W2TlCsO8 in P-3 was studied in r²SCAN+U, where its bulk modulus B equals 13 GPa.
CaMn2P4O14 in P1 was studied in r²SCAN+U, where its V/N equals 12.1 A^3/atom.
Within r²SCAN with the RPA's correction, a neutral Pt vacancy in CaPt3Al2 in P6/mmm is found to have a Pt vacancy formation energy with RPA correction of 2.47 eV.
gunningite (ZnSO4·H2O) was studied in r2SCAN meta-GGA, where its ΔEf equals -1.43 eV atom⁻¹. In the lab, it shows a formation enthalpy of -310.6 kcal/mol for ZnSO4(H2O) (298 K).
Cd2GeTe4 in I-4 was studied in r²SCAN+rVV10, where its magnetic moment equals 0.00 Bohr magnetons per atom.
AgSbO3 in C2/m was studied in r2SCAN meta-GGA, where its ΔEf equals -1.14 eV atom⁻¹.
Within r2SCAN meta-GGA, the AlHgMgCuTe4 (101) surface in I-4 is found to have a specific surface energy of 0.34 J/m².
SnGaRuLi in F-43m was studied in r2SCAN meta-GGA, where its bulk modulus B equals 114 GPa.